First-principles data

monoclinic LaYMo₂N₆ (lanthanum yttrium molybdenum nitride) (No. 6) | TM | computed band gap 1.39 eV